{"formula": "RaEuCuFeO₅", "sg": "P4mm", "xc": "r2SCAN+U shifted to the HSE06 gap", "onset of direct absorption at 1 per μm [eV]": 2.85, "calculated onset above band gap [eV]": 0.23, "onset of direct absorption at 10 per μm [eV]": 3.69, "direct absorption at 589 nm [per μm]": 0.00, "efficiency of an ideal solar cell 0.5 μm thick by direct absorption [%]": 5.6}
{"formula": "K2NiF4-type Ba₂RuO₄", "sg": "I4/mmm", "xc": "HSE", "calculated band gap [eV]": 0.00}